Calculated properties

vacant O site near the boundary between non-crystalline HfO2 and non-crystalline In3GaZn2O8 (0.5 angstroms inside the In3GaZn2O8 (amorphous) from interface 1) was studied in HISS (remark: one site in one model; a metastable level in HSE06; the glass itself may hold the carrier; a lower structure may be missing; the same calculation in HSE06 missed its lab check), where its (+2/+1) charge transition level above the VBM of amorphous In3GaZn2O8 equals 2.98 eV.
an O vacancy with added S near the interface of amorphous Al2O3 on amorphous In3GaZn2O8 (0.4 Å into the amorphous In3GaZn2O8 from interface 1) was studied in HSE (remark: one site in one model; one charge is only metastable; the glass itself may hold the carrier; includes a wider rearrangement of the stack; this method missed its lab check), where its (+2/+1) charge transition level above the VBM of amorphous In3GaZn2O8 equals 2.87 eV.